Computed values

Task: estimate the PET-OMAD-S (machine-learned potential) result for rhombohedral ordered Be₂Ge₀.₅Sn₀.₅ (R-3m, #166).
Answer: C44 20.28 GPa, ν_VRH 0.392, isotropic aggregate VP 5.052 km/s, transverse sound velocity vt of the polycrystalline aggregate 2.133 km/s and ΘD (elastic) 296.1 K

Task: estimate the mBEEF result for rhombohedral HfSnO₃ (R3m, #160) ((0001)-plane biaxial strain: -1.5%).
Answer: ΔE vs. the undeformed cell 6.565 meV/atom and mean in-plane stress σ∥ (positive = tensile) -4.619 GPa

Q: What does r2SCAN give for BN (F-43m) (+1.2% uniaxial strain along [001])?
A: The min. optical phonon freq. at Γ (imag. as negative) is 1024 cm-1, the direction-averaged lattice contribution to the thermal conductivity at 300 K is 802.1 W/(m K), the in-plane (⊥ c) lattice thermal conductivity at 300 K is 806.9 W/(m K), the lattice thermal conductivity parallel to c (300 K) is 792.4 W/(m K) and the direction-averaged lattice contribution to the thermal conductivity at 300 K with every element isotopically pure is 1798 W/(m K).
When unstrained BN (cubic, F-43m) is measured, the thermal conductivity is 760 W/(m K) (300 K) and the thermal conductivity is 749 W/(m K) (300 K). When unstrained BN (zincblende, F-43m) is measured, the thermal conductivity is 7.4 W/(cm K).

Q: What does r2SCAN give for tetragonal Pb₃CGe₂ (I-4m2, #119) (remark: without LO-TO splitting)?
A: The highest Γ-point phonon frequency is 402 cm-1.

Q: What does PET-OMat-S (machine-learned potential) give for rhombohedral ordered InP₀.₅As₀.₅ (R3m, #160) ((0001)-plane biaxial strain: +1%)?
A: The atomic volume is 28.4 Å^3/atom.

Task: estimate the rev-vdW-DF2 result for tetragonal AlGaBaSe₄ (P4/nbm, #125) ((001) biaxial strain, ε∥ = +1.5%, ε⊥ = 0).
Answer: ΔE vs. the undeformed cell 2.572 meV/atom and mean in-plane stress σ∥ (positive = tensile) 0.910 GPa

Task: estimate the optB88-vdW result for tetragonal ThSiSe (I4/mmm, #139) (sheared by +3% between the [110] and [001] axes).
Answer: mean density of states in a window of roughly ±0.2 eV centred on EF 0.170 states/eV per atom

Task: estimate the PBEsol result for cubic InCuNiZr (F-43m, #216).
Answer: min. optical phonon freq. at Γ (imag. as negative) 124.4 cm-1